Formula, Case, Functional, Remark, Isotropic hyperfine coupling constant of ¹⁷⁷Hf [MHz], Axial part (A∥ − A_iso)/2 of the ¹⁷⁷Hf hyperfine tensor [MHz]
monoclinic hafnium dioxide, "(W_Hf + V_Hf) complex, charge -1, spin 1/2, about C1 symmetry, nucleus: Hf with 7 O at 2.04 to 2.24 Å, 2.22 Å from the atom with the most spin", r2SCAN on HSE06 geometries, this charge is never the stable one; the isotropic part lacks core polarization, -18.3, -0.62